{"compound": "3-layer stack of BN in Ab Ca Ac stacking", "system": "atomic planes listed from the bottom, A/B/C for anions and a/b/c for cations", "method": "HSE06 on r²SCAN+rVV10 geometries", "remark": "not checked against measurements", "valence band edge vs. the vacuum level above the top surface (at 0.95 of the way along Γ→K) [eV]": -6.624, "layer 1 contribution to the VBM (layers counted from the bottom) [%]": 2, "layer 2 contribution to the VBM (layers counted from the bottom) [%]": 40, "layer 3 contribution to the VBM (layers counted from the bottom) [%]": 58, "CB edge position (M point) vs. top vacuum level [eV]": -0.925, "proportion of the conduction-band-edge state localised in layer 1 from the bottom [%]": 28}
{"compound": "rhombohedral-stacked MoS2 bilayer in the AbA BcB configuration", "system": "ε_biaxial = -2%, registry given bottom first, anions in caps", "method": "rev-vdW-DF2 with spin-orbit coupling", "remark": "not checked against measurements", "Ev(Γ) vs. top-surface vacuum level [eV]": -5.892, "layer 1 contribution to the VBM (layers counted from the bottom) [%]": 47, "layer 2 contribution to the VBM (layers counted from the bottom) [%]": 53, "CB edge position (0.53 of the way from the zone centre to K) vs. top vacuum level [eV]": -4.526, "proportion of the conduction-band-edge state localised in layer 1 from the bottom [%]": 59, "proportion of the conduction-band-edge state localised in layer 2 from the bottom [%]": 41}
{"compound": "AbA CaC AbA CaC AbA stacking polytype of 5-layer WSe2", "system": "atomic planes listed from the bottom, A/B/C for anions and a/b/c for cations", "method": "rev-vdW-DF2", "remark": "not checked against measurements", "VBM energy with the top-side vacuum level set to zero [eV]": -5.113, "CBM vs. vacuum (top surface) [eV]": -4.050}
{"compound": "a 5-layer stack of WS2 in AbA BcB CaC AcA BaB stacking", "system": "sites lettered from the bottom, anions in capitals", "method": "rev-vdW-DF2", "remark": "not checked against measurements", "VBM energy with the top-side vacuum level set to zero [eV]": -5.322, "CBM vs. vacuum (top surface) [eV]": -4.254}
{"compound": "an antiparallel bilayer of MoSe2 in AbA CbC stacking", "system": "sites lettered from the bottom, anions in capitals", "method": "optB86b-vdW", "remark": "not checked against measurements", "VBM energy with the top-side vacuum level set to zero [eV]": -5.369, "CBM vs. vacuum (top surface) [eV]": -4.093}